First-principles data

LaFe9Si4 [I4/mcm] by r2SCAN => E_surf for the lowest-energy termination of the most easily formed face 1.09 J m⁻², WF of the most easily formed facet in its most stable termination 2.75 eV
Mn4AlB5 [Cmcm], element: Al by r2SCAN => E_surf for the lowest-energy termination of the most easily formed face 1.17 J m⁻², WF of the most easily formed facet in its most stable termination 4.21 eV, aluminum share of the lowest-energy facet viewed down the surface normal 88 %
RbYPt4 [R-3m] by PBEsol => E_surf for the lowest-energy termination of the most easily formed face 0.27 J m⁻², WF of the most easily formed facet in its most stable termination 1.48 eV
W9FeAl [Cmmm], element: Al by r2SCAN => E_surf for the lowest-energy termination of the most easily formed face 1.77 J m⁻², WF of the most easily formed facet in its most stable termination 4.62 eV, aluminum share of the lowest-energy facet viewed down the surface normal 63 %